Computed values

Crystal & Symmetry & System & Functional & Remark & Result \\
\hline
AgMoO2(PO4) & P21/c & substitutional Cr impurity at the Mo site (Cr_Mo), site 4e, (x, y, z) = (0.14, 0.1, 0.89), μ limit with the lowest defect E_form & r2SCAN with HSE06 band edges & further charges may be stable & formation energy with Fermi level in mid gap 1.91 eV \\
C3H4KN7O & P21 & (10-1) slab, top layer K (out of KH), then O, H (out of KH) and HN2, from the bulk band edges & hybrid DFT (HSE06) & - & ionization energy 5.82 eV \\
CdSe & P63mc & In on Cd's site, site 2b at 1/3 2/3 0.25, in the growth that favours it most & r2SCAN+rVV10 with HSE06 band edges & - & formation energy with Fermi level in mid gap -0.46 eV \\
Sr2O(CN2) & R-3m & missing O atom (v_O) & DD-RSH-CAM & further charges may be stable & transition level above valence band (+2/+1) 2.64 eV; transition level below conduction band (+2/+1) 3.75 eV; transition level above valence band (+1/0) 4.18 eV; transition level below conduction band (+1/0) 2.21 eV \\
BaCaCrF7 & P2/c & (001) slab, top layer 3 F, then Ba, from the bulk band edges & r2SCAN+U & - & ionization energy 6.13 eV \\
C & - & interstitial Be diffusion, diamond-cubic, 2+ charge state & DFT (r2SCAN) & - & migration barrier (in all three dimensions) 1.35 eV \\
TlLuTe2 & R-3m & missing Tl atom (v_Tl), optimal growth conditions for forming the defect & r2SCAN+rVV10 with HSE06 band edges & Its formation energy is below zero at every Fermi level, so either the crystal takes up this defect in bulk, or a competing phase that would limit it isn't listed & formation energy with Fermi level in mid gap -0.77 eV \\
SiSeS & C2/m & F on Se's site, in the growth that favours it most & r2SCAN+rVV10 with HSE06 band edges & - & formation energy with Fermi level in mid gap 2.01 eV \\
BaLa2ZnS5 & I4/mcm & substitutional Zr impurity at the La site (Zr_La), optimal growth conditions for forming the defect & r2SCAN with HSE06 band edges & further charges may be stable & formation energy with Fermi level at valence band top (charge +1) -0.44 eV; formation energy with Fermi level at valence band top (charge 0) 1.21 eV; formation energy with Fermi level at valence band top (charge -1) 3.94 eV \\
SnMoF5 & C2/c & (110) slab, top layer Sn, then 2 F & r2SCAN+U & - & moment within spheres of topmost atoms (Mo) 1.74 μB \\
Ca2Au2Pb & P4/mbm & (110) slab, top layer a half-occupied layer of Pb, then Ca & DFT (r2SCAN) & - & surface energy 0.83 J/m² \\
A15 Nb3Si & Pm-3n & (100) surface, ending in half a plane of Nb over Nb2Si & DFT (r2SCAN) & - & work function 3.80 eV \\